Compound; Space group; Case; Theory; Remark; Result
Ga₃BiSe₆; Pm; -; rVV10; -; ΔHf -0.43 eV per atom
Pb2Sn2SeSTe2; P2/m; -; LDA; -; Γ-point frequency of the computational cell's topmost phonon branch 172.8 1/cm
Hf₂YN₃; P3̄m1; -1% uniaxial deformation along [0001]; HSE06; -; lowest ω_opt(Γ) (< 0 if imaginary) 105.1 1/cm
TbNaO₂; I4₁/amd; +1% (001) biaxial strain, out-of-plane dimension fixed; GGA-PBEsol; without LO-TO splitting; highest-frequency Γ mode without LO–TO splitting 393 1/cm
WTi₃; Immm; -; GGA-PBEsol; -; "electronic DOS in a window of about ±0.2 eV centered on the Fermi energy 1.436 states/eV per atom; ⟨vF⟩ 2.712 10⁵ m/s; polarization-averaged intraband plasma energy 4.664 eV; ρ0λ averaged over transport directions 7.426 10⁻¹⁶ Ω m²"
Mn₃CrMo₂; R3̄m; -; BLYP; -; mean atomic volume 13.0 Å^3/atom
ordered W₀.₅Mo₀.₅S₁.₅Te₀.₅; P3m1; with the lattice vectors of WVS₃Te; rVV10; without LO-TO splitting; highest-frequency Γ mode without LO–TO splitting 425 1/cm
GaInAlBAs₄; Pm; -; HSE06; -; computed VBM–CBM gap 0.92 eV